Simulation summary

TeSe2 (C2), sheet, 3 layers | GW (G0W0@r2SCAN) | calculated electronic band gap 2.15 eV
Al4Pu (No. 74) | DFT (LDA) (remark: not the ground state) | magnetic moment 1.09 Bohr magnetons per atom
WLi4O5 (No. 2), Co_Li defect (site 2 of 5), 1 in 16 | r2SCAN+rVV10 | energy of substitution 3.29 eV
AuBaO2 (No. 194), N_O defect, 1 in 16 | r2SCAN+D3(BJ) | energy of substitution 3.83 eV
Ni2YLaGe4(1 1 0) slab (No. 38), 4.4 Å film | DFT-PBEsol | workfunction 3.83 eV
Al4Ni2PtIr(1 0 0) slab (No. 107), 8.1 Å film | DFT-PBEsol | workfunction 4.94 eV
Ni3V(1 0 0) slab (No. 59), 8.1 Å film | PET-OMat-S (machine-learned potential) | surface energy 2.33 J m⁻²
CuCo4Se8(0 0 1) slab (No. 216), 9.8 Å film | vdW-DF3-opt2 | N(E) within ~0.2 eV of E_F 0.681 states/eV per atom
CuAg8(0001) slab (No. 148), 6.9 Å film | HISS (remark: doubtful) | workfunction 4.40 eV
GaAl5As2Sb4 (P3m1), Mg substituting for Ga, 1 in 4 | DFT (r2SCAN) | lattice constant a 4.231 Å | cell length c 21.08 Å | mean dopant-site bond length (CN = 4) 2.723 Å | relative variation of the volume per atom 0.484 %
AlRu2BiO6 (No. 146), In_Al defect, 1 in 4 | M06-SX | net magnetic moment of the simulation cell (spin only) 8 μ_B | maximum local spin moment 1.549 μ_B
Pd4Se2Te5S (No. 1) | rVV10 | N(E) within ~0.4 eV of E_F 0.607 states/eV per atom
ordered Mg2In2.5Ga0.5 (No. 2), Vac_In^0 defect (next to 1 Ga, 4 In and 7 Mg), 30-atom cell, from the pure elements | rev-vdW-DF2 (remark: doubtful: it includes the strain energy of another functional's geometry) | energy of formation 0.42 eV
LuHOSe (P21/m) | hybrid DFT (HSE06) | formation energy from the elements -2.09 eV/atom
AuCu5Sn5Bi (P1), neutral Au interstitial, 24-atom cell, from the pure elements | DFT (r2SCAN) (remark: doubtful) | energy of formation 0.58 eV
RhLiNa2H6(1 1 0) slab (No. 225), 7.6 Å film | HSEsol | electron affinity χ 2.39 eV